Computed values

polar o-phase of Hf0.5Zr0.5O2 (Pca2_1) with Si substituting 3.12% of the cations and 3.12% of the O sites left vacant without charge compensation, stress-free, one Zr16Hf15SiO62 SQS, homogeneous ferroelectric reversal along the tetragonal-mediated path; HSE06 on r²SCAN+rVV10 geometries (remark: not checked against measurements); ferroelectric switching barrier: 32.8 meV per formula unit
SiHI2–H bond-breaking step SiH2I2* → SiHI2* + H* on Si-terminated CoSi2(111) with 3.4 acac nm⁻² preadsorbed, 1.49 nm² cell, acac: acetylacetonate; r²SCAN+rVV10//rev-vdW-DF2 (remark: the same calculation in rev-vdW-DF2 missed its lab check on clean surfaces' barriers; the layer has a lower arrangement that the search missed; the surface itself rearranges; counts from the reactant's rearranged layer; the top may be too high, as its layer is in a higher form than the reactant's); transition-state energy relative to the gas-phase reactant: 1.87 eV
hydroxylated m-ZrO2(001) (7.5 bridging OH nm⁻²) after exchange of 0.9 OH nm⁻² for Br, reaction OH(surface) + 1/2 Br2(g) → Br(surface) + 1/2 O2(g) + 1/2 H2(g), periodic surface cell, 1.07 nm² in area; rev-vdW-DF2//r²SCAN+rVV10 (remark: not checked against measurements); mean reaction energy between zero coverage and this coverage: 2.04 eV
an extra Be atom in amorphous Ti42Si8N50, relaxed from the largest voids, mean over sites; r2SCAN (remark: a learned potential made the glass); magnetic moment of Be at its equilibrium site: 0 μB; nearest-neighbour distance from Be at its equilibrium position: 1.66 Å
Rh_i in amorphous TeO2, q = -1, average of the lowest-energy sites of the cells; r2SCAN (remark: a learned potential made the glass); Bader charge of Rh: 0.51 e; total magnetisation: 0.0 μB
α-phase Ga2O3 (space group R-3c) with 6.25% of the Ga atoms replaced by Nb (2.6×10²¹ cm⁻³), periodically doped with neutral impurities, r2SCAN cell parameters from before doping, excluding SOC; TASK on r²SCAN geometries (remark: not checked against measurements); calculated mean energy of the majority-spin Nb d level in the gap relative to the VBM: 4.50 eV; calculated lower edge of the majority-spin in-gap Nb d band relative to the VBM: 4.47 eV; calculated top of the majority-spin Nb d impurity band in the band gap, measured from the valence band maximum: 4.54 eV; occupation of the majority-spin Nb d level in the band gap: 100 %; Nb weight of the majority-spin Nb d level in the band gap: 80 %
Ru(CH3)Cl3 adsorbed on Al/Ru-terminated RuAl(110); rev-vdW-DF2; maximum C-H bond length within the adsorbate: 1.21 Å; maximum Ru-Cl bond length within the adsorbate: 2.46 Å
beta-Si3N4, Fe_i, most favourable atomic arrangement for each defect charge; DD-r²SCAN (remark: not checked against measurements); (2+/1+) charge transition level above the VBM: 2.09 eV; pressure derivative of the (+2/+1) level position above the valence-band maximum: -2 meV/GPa; d(EC − ET)/dp, +2/+1 level: 17 meV/GPa